Simulation summary

formula	symmetry	method	result
FeNb4Si	P4/mcc, tetragonal	r2SCAN	first-neighbor distance r(Fe–Fe) 2.49 Å; first-neighbor distance r(Si–Si) 2.49 Å; distance between the nearest niobium and iron atoms 2.62 Å
In3PdCa3Si2	P-62m, hexagonal	r2SCAN	distance between the nearest indium and silicon atoms 2.79 Å; distance between the nearest palladium and indium atoms 2.85 Å; distance between the nearest calcium and palladium atoms 3.04 Å
La4GeAs2Se	P2/m, monoclinic	r²SCAN+rVV10	distance between the nearest lanthanum and arsenic atoms 3.05 Å; distance between the nearest lanthanum and germanium atoms 3.07 Å; distance between the nearest lanthanum and selenium atoms 3.11 Å
CoZr3Hf3Sb2	P-62m, hexagonal	r2SCAN	distance between the nearest hafnium and cobalt atoms 2.57 Å; distance between the nearest zirconium and antimony atoms 2.97 Å